Simulation summary

When GaInLa₃Ni₄ in Cm, no. 8 is calculated with PBEsol, the enthalpy of mixing ΔH_mix from the C2/m end members La₃Ni₄Ga₂ and La₃Ni₄In₂ is 0.904 meV/atom.